First-principles data

Compound	Space group	Method	Result
HfNiIr	P6$_{3}$/mmc, No. 194	r²SCAN	absolute value of the nuclear quadrupole coupling constant of nickel 15.2 MHz; position of the highest-frequency peak in the nickel NQR spectrum 7.60 MHz
IrInGa	P-62m, No. 189	r²SCAN	absolute value of the nuclear quadrupole coupling constant of gallium 17.7 MHz; position of the highest-frequency peak in the gallium NQR spectrum 8.86 MHz
La2MnAl3	R-3m	r²SCAN	absolute value of the nuclear quadrupole coupling constant of manganese 3.25 MHz; position of the highest-frequency peak in the manganese NQR spectrum 0.974 MHz; EFG V$_{zz}$ (Al) -1.47 ×10²¹ V/m²; EFG asymmetry parameter η at the Al site 0.99; absolute value of the nuclear quadrupole coupling constant of aluminum 5.23 MHz; position of the highest-frequency peak in the aluminum NQR spectrum 1.39 MHz
Co$_{2}$HfGe	Cmcm, No. 63	r²SCAN	absolute value of the nuclear quadrupole coupling constant of hafnium 1168 MHz; position of the highest-frequency peak in the hafnium NQR spectrum 249 MHz; EFG V$_{zz}$ (Ge) 7.46 ×10²¹ V/m²; EFG asymmetry parameter η at the Ge site 0.03; absolute value of the nuclear quadrupole coupling constant of germanium 35.3 MHz; position of the highest-frequency peak in the germanium NQR spectrum 5.89 MHz
SrMg$_{4}$Ga$_{4}$	P4$_{2}$/nmc, No. 137	r²SCAN	absolute value of the nuclear quadrupole coupling constant of magnesium 3.15 MHz; position of the highest-frequency peak in the magnesium NQR spectrum 0.932 MHz; EFG V$_{zz}$ (Ga) -6.75 ×10²¹ V/m²; EFG asymmetry parameter η at the Ga site 0.80; absolute value of the nuclear quadrupole coupling constant of gallium 27.9 MHz; position of the highest-frequency peak in the gallium NQR spectrum 15.4 MHz
Zr3Ni2IrAl3	P-62m	r²SCAN	absolute value of the nuclear quadrupole coupling constant of nickel 22.9 MHz; position of the highest-frequency peak in the nickel NQR spectrum 11.5 MHz; EFG V$_{zz}$ (Al) 0.21 ×10²¹ V/m²; EFG asymmetry parameter η at the Al site 0.94; absolute value of the nuclear quadrupole coupling constant of aluminum 0.745 MHz; position of the highest-frequency peak in the aluminum NQR spectrum 0.199 MHz
Rb2Ni3RhF12	R-3m	r2SCAN+U	absolute value of the nuclear quadrupole coupling constant of nickel 11.4 MHz; position of the highest-frequency peak in the nickel NQR spectrum 5.75 MHz; EFG V$_{zz}$ (Rh) -4.77 ×10²¹ V/m²; EFG asymmetry parameter η at the Rh site 0.00
GdVO$_{4}$	P4/nbm, No. 125	r²SCAN	absolute value of the nuclear quadrupole coupling constant of vanadium 9.28 MHz; position of the highest-frequency peak in the vanadium NQR spectrum 1.99 MHz; EFG V$_{zz}$ (O) -3.93 ×10²¹ V/m²; EFG asymmetry parameter η at the O site 0.65; absolute value of the nuclear quadrupole coupling constant of oxygen 2.43 MHz; position of the highest-frequency peak in the oxygen NQR spectrum 0.683 MHz
Ta$_{2}$NbRh$_{3}$	Pmma, No. 51	r²SCAN	absolute value of the nuclear quadrupole coupling constant of niobium 16.5 MHz; position of the highest-frequency peak in the niobium NQR spectrum 2.71 MHz
Rb2TlVI6	R-3	r2SCAN+U+rVV10	absolute value of the nuclear quadrupole coupling constant of iodine 549 MHz; position of the highest-frequency peak in the iodine NQR spectrum 163 MHz
BaNi$_{4}$Ga$_{2}$	P4$_{2}$/mnm, No. 136	r²SCAN	absolute value of the nuclear quadrupole coupling constant of nickel 1.76 MHz; position of the highest-frequency peak in the nickel NQR spectrum 0.983 MHz; EFG V$_{zz}$ (Ga) 11.1 ×10²¹ V/m²; EFG asymmetry parameter η at the Ga site 0.12; absolute value of the nuclear quadrupole coupling constant of gallium 45.8 MHz; position of the highest-frequency peak in the gallium NQR spectrum 23.0 MHz
In$_{2}$GaAlS$_{4}$	I-4, No. 82	r2SCAN+rVV10	absolute value of the nuclear quadrupole coupling constant of aluminum 7.33 MHz; position of the highest-frequency peak in the aluminum NQR spectrum 2.20 MHz; EFG V$_{zz}$ (S) 7.69 ×10²¹ V/m²; EFG asymmetry parameter η at the S site 0.53; absolute value of the nuclear quadrupole coupling constant of sulfur 12.9 MHz; position of the highest-frequency peak in the sulfur NQR spectrum 6.75 MHz